DFT results

| formula | space group | system | theory | result |
|---|---|---|---|---|
| Cu2ZnSnSe4 | I-42m | Hf substituting for Cu, 1 in 8 | DFT (LDA) | calculated energy gap between occupied and unoccupied states 0.000 eV |
| BaAu₂O₂ | I4₁/amd, no. 141 | neutral O vacancy defect, 30-atom cell | HSEsol | calculated widest DOS gap near the Fermi level E_F 2.394 eV; calculated energy gap between occupied and unoccupied states 2.394 eV |